r2SCAN+rVV10 run on Pa-3 CuS2(110) on Ia-3 Sc2O3(110) finished: shortest nearest-neighbor distance across the interface = 1.61 Å, dipole potential step across the interface = 1.29 eV
r2SCAN+rVV10 run on Au (111) on top of InNbO4 (110), fit 2 finished: shortest nearest-neighbor distance across the interface = 2.32 Å, dipole potential step across the interface = 0.0670 eV
r2SCAN+rVV10 run on Pnma Ni2Si(001) on Pna21 CdP2(100) finished: shortest nearest-neighbor distance across the interface = 2.17 Å, dipole potential step across the interface = 0.528 eV
r2SCAN+rVV10 run on Pd (110) on top of monoclinic Al2O3 (100) finished: shortest nearest-neighbor distance across the interface = 2.25 Å, dipole potential step across the interface = 0.817 eV